{"formula": "SnGe2O5", "sg": "P-1", "xc": "r²SCAN+rVV10", "density [g/cm³]": 6.17, "energy above competing phases [meV/atom]": 122, "cohesive energy [eV/atom]": 4.91}
{"formula": "Ta3CoB4", "sg": "P-6m2", "xc": "r2SCAN", "density [g/cm³]": 12.12, "energy above competing phases [meV/atom]": 250, "cohesive energy [eV/atom]": 7.18, "states at Fermi level [per eV per atom]": 0.26}
{"formula": "ScCo2Pt", "sg": "Fmmm", "xc": "r2SCAN", "density [g/cm³]": 10.14, "energy above competing phases [meV/atom]": 73, "cohesive energy [eV/atom]": 5.38, "states at Fermi level [per eV per atom]": 0.78}
{"formula": "TiP", "sg": "P63/mmc", "xc": "r²SCAN+rVV10", "density [g/cm³]": 4.16, "cohesive energy [eV/atom]": 5.52, "states at Fermi level [per eV per atom]": 0.736, "experiment": "TiP (hexagonal, P63/mmc): density = 4.27 g/cm³ (theoretical density)"}
{"formula": "WNi3Cu2", "sg": "C2/m", "xc": "r2SCAN", "density [g/cm³]": 11.64, "energy above competing phases [meV/atom]": 17, "cohesive energy [eV/atom]": 4.98, "states at Fermi level [per eV per atom]": 0.57}
{"formula": "ZrTa2C2", "sg": "Cm", "case": "nonmagnetic calculation", "xc": "r2SCAN", "density [g/cm³]": 11.54, "cohesive energy [eV/atom]": 8.07, "states at Fermi level [per eV per atom]": 0.397}
{"formula": "Ga2CrO5", "sg": "C2/m", "xc": "r²SCAN+U+rVV10", "density [g/cm³]": 5.64, "energy above competing phases [meV/atom]": 22, "states at Fermi level [per eV per atom]": 0.05}
{"formula": "Na2Li2Mn2P2S", "sg": "I4mm", "xc": "r2SCAN", "density [g/cm³]": 2.78, "energy above competing phases [meV/atom]": 19, "cohesive energy [eV/atom]": 3.35}
{"formula": "CaPt3P2F2", "sg": "C2/m", "case": "nonmagnetic calculation", "xc": "r2SCAN", "density [g/cm³]": 9.46, "cohesive energy [eV/atom]": 5.28, "states at Fermi level [per eV per atom]": 0.228}
{"formula": "CaMn3GaGe", "sg": "P-6m2", "xc": "r2SCAN", "density [g/cm³]": 5.32, "energy above competing phases [meV/atom]": 137, "cohesive energy [eV/atom]": 3.35, "states at Fermi level [per eV per atom]": 0.49}
{"formula": "Bi2TeSe5", "sg": "P-3", "xc": "r²SCAN+rVV10", "density [g/cm³]": 6.71, "energy above competing phases [meV/atom]": 14, "cohesive energy [eV/atom]": 2.90}
{"formula": "Sr5As2S2", "sg": "Pnma", "xc": "r2SCAN", "density [g/cm³]": 3.92, "energy above competing phases [meV/atom]": 44, "cohesive energy [eV/atom]": 4.09}